Computed values

Crystal  Space group  Method  Volume [Å³/atom]
rock-salt HfC  Fm-3m  TM  12.3